First-principles data

We ran optB86b-vdW on orthorhombic ScIrGa (space group No. 62) and found that its density of states within about 0.4 eV of the Fermi level is 0.543 states/eV per atom.
We ran HSE on tetragonal Be3Cd12As2Se13 (space group No. 82) (far pair) (remark: doubtful: it includes the strain energy of another functional's geometry) and found that its interaction energy of the pair (negative for attraction) is -0.102 eV.
When tetragonal Mg2Sc3Hf (space group No. 123) is calculated with PET-MAD-S 1.6 (machine-learned potential), the bulk modulus is 53 GPa.
We ran rev-vdW-DF2 on monoclinic La4PdPSeS (space group No. 10) and found that its density of states within about 0.4 eV of the Fermi level is 0.638 states/eV per atom.
We ran GGA-PBEsol on a neutral hafnium vacancy (6-fold site) in hexagonal Hf4SiN3 (space group No. 194) (48-atom cell, from the pure elements) (remark: doubtful) and found that its formation energy is 2.39 eV.
We ran MS-B86bl on potassium incorporated on the lanthanum sublattice in tetragonal LaCo2BP (space group No. 107) (1 in 5) (remark: doubtful: it includes the strain energy of another functional's geometry) and found that its substitution energy is 2.95 eV.
When a thin (001)-oriented layer of Ni2PtF8 (about 8 Å thick (on the ordered crystal's own axes), with Br for the outermost F) is calculated with GGA-PBEsol, the mean distance to the nearest neighbour is 2.090 Å, the height between the outermost atoms is 10.03 Å and the distance from a replaced site to the nearest atom of the rest of the film is 2.358 Å.
We ran HISS on a two-dimensional crystal of orthorhombic ScInS3 (space group No. 36) (2 layers) and found that its calculated band gap is 3.49 eV.
We ran GGA-PBEsol on the (010) surface of orthorhombic YbF3 (space group No. 62) (6.8 Å film) and found that its work function is 8.25 eV.
When a neutral cobalt vacancy in hexagonal FeCo3Ni3 (space group No. 176) (28-atom cell) is calculated with GGA-PBEsol, the density of states within about 0.4 eV of the Fermi level is 0.909 states/eV per atom, the spin polarisation near the Fermi level is -47.19 %, the net spin moment of the cell is 35.77 μB and the largest spin moment on one atom is 2.718 μB.
When a neutral P-on-Pt antisite (next to 3 Sb) in La2Pt2SbP (space group P3m1) (24-atom cell, from the pure elements) is calculated with r²SCAN, the formation energy is 1.91 eV.
When NiPtCu12 (space group P-1) is calculated with GGA-PBEsol, the longitudinal speed of sound in a polycrystal is 5.011 km/s, the transverse speed of sound in a polycrystal is 2.422 km/s and the elastic Debye temperature is 358.6 K.
We ran r²SCAN on monoclinic Ba2AgSn2 (space group No. 12) and found that its calculated band gap is 0.00 eV.
We ran r2SCAN+SOC on C15 YbRh2 (remark: 4f moments left out) and found that its density of states within about 0.4 eV of the Fermi level is 0.888 states/eV per atom, its largest spin moment on one atom is 0.108 μB and its largest orbital moment on one atom, in size is 0.020 μB.
We ran HISS+SOC on tetragonal NaAlI4 (space group No. 82) (remark: doubtful) and found that its hole mass (harmonic mean over directions) is 2.114 m_e.
When monoclinic ordered Mg0.5Cd0.5Se (space group No. 8) is calculated with r²SCAN, the calculated widest gap near the Fermi level is 2.068 eV and the calculated gap between filled and empty levels is 2.068 eV.
When the (11-20) surface of CrZrCN (space group R3m) (9.4 Å film) is calculated with GGA-PBEsol (remark: not the ground state; doubtful: the cells may be in different spin or electronic states, so their differences needn't come from the stated change), the magnetic moment is 0.09 μB per atom.
We ran GGA-PBEsol on the (110) surface of Sc4Ni5Zn (space group P4/mmm) (6.6 Å film) and found that its density of states within about 0.2 eV of the Fermi level is 0.666 states/eV per atom.
We ran r²SCAN on lead incorporated on the antimony sublattice in rhombohedral SrZn3Sb3 (space group No. 148) (1 in 12) and found that its density of states within about 0.4 eV of the Fermi level is 0.342 states/eV per atom.
When orthorhombic Ag2Cu7Al3 (space group No. 44) is calculated with HSEsol, the density of states within about 0.4 eV of the Fermi level is 0.230 states/eV per atom.
We ran EAM (force field) on the (100) surface of tetragonal MoPtNi2 (space group No. 119) (5.4 Å film) and found that its surface energy is 2.15 J/m².
We ran HSE on zirconium incorporated on the hafnium sublattice in a sheet of ordered Hf0.5Ti0.5SSe (1 in 6) and found that its calculated widest gap near the Fermi level is 0.881 eV and its calculated gap between filled and empty levels is 0.881 eV.
We ran r²SCAN on Ir substituting for Ru in BaRuIn3 (space group R-3m) (1 in 7) and found that its substitution energy is -0.34 eV.
When a neutral scandium vacancy (next to 1 S and 5 Se) in monoclinic ordered Sc2S0.5Se2.5 (space group No. 12) (30-atom cell, from the pure elements) is calculated with MS0 (remark: doubtful: it includes the strain energy of another functional's geometry), the formation energy is 5.95 eV.
We ran GGA-PBEsol on neutral fluorine in an interstitial position in triclinic ordered GeS0.375Se0.125Te0.5 (space group No. 1) (32-atom cell) and found that its largest shift of a host atom is 0.444 Å.
We ran r²SCAN on the (11-20) surface of trigonal FeCo4Ni (space group No. 156) (4.9 Å film) (remark: doubtful: the cells may differ in a second way, such as a distortion that only some of them made, so their differences needn't come from the stated change) and found that its surface energy is 2.39 J/m².
When the (001) surface of scheelite-type BaMoO4 (space group I41/a) (12.6 Å film) is calculated with MACE-MPA-0 (machine-learned potential), the surface energy is 0.39 J/m².
We ran HSE on trigonal Hf2ZrW3N6 (space group No. 143) and found that its calculated band gap is 0.00 eV.
We ran GGA-PBEsol on a thin (110)-oriented layer of LaCN2F (about 13 Å thick (on the ordered crystal's own axes)) and found that its calculated band gap is 2.82 eV.
When cubic ordered ScZr0.25Ti0.75Co2 (space group No. 221) is calculated with r²SCAN (remark: doubtful), the bulk modulus is 125 GPa.
We ran r²SCAN on the (010) surface of monoclinic AuAsTe (space group No. 8) (8.0 Å film) (remark: doubtful: it includes the strain energy of another functional's geometry) and found that its surface energy is 0.68 J/m².
When magnesium incorporated on the zinc sublattice in orthorhombic Ba2ZnSi3 (space group No. 69) (1 in 4) is calculated with r2SCAN-L, the density of states within about 0.4 eV of the Fermi level is 0.423 states/eV per atom.